According to HISS, the (11-20) surface plane of Pt2NiAg (R-3m, no. 166) (6.8 Å thin film) (remark: doubtful: it includes the strain energy of another functional's geometry) has a surface energy of 1.8 J/m^2. According to r2SCAN+D4, the (100) surface plane of paratellurite (TeO2) (12.1 Å thin film) (remark: doubtful: it includes the strain energy of another functional's geometry) has a surface energy of 0.6 J/m^2. According to SevenNet-l3i5 (machine-learned potential), the (110) surface plane of Ti2RuNiSb2 (I-42d, no. 122) (6.3 Å thin film) has a surface energy of 1.2 J/m^2. According to MACE-MPA-0 (machine-learned potential), the (10-10) surface of Y3Ir2NiAl3 (P-62m) (12.0 Å film) has a surface energy of 1.4 J/m^2. At the r2SCAN meta-GGA level, the (10-10) surface plane of Ba5Ca (P-62m, no. 189) (12.8 Å thin film) (remark: doubtful: the cells may differ in a second way, such as a distortion that only some of them made, so their differences needn't come from the stated change) shows a surface energy of 0.3 J/m^2. At the GGA-PBEsol level, the (100) surface plane of KRh2As2 (I4/mmm, no. 139) (7.9 Å thin film) shows a surface energy of 1.1 J/m^2. According to r2SCAN meta-GGA, the (11-20) surface plane of NaGdSe2 (R-3m, no. 166) (6.2 Å thin film) has a surface energy of 0.9 J/m^2. According to HSE06 hybrid DFT, the (010) surface of CdSbO2Cl (P21/m) (8.0 Å film) has a surface energy of 0.4 J/m^2.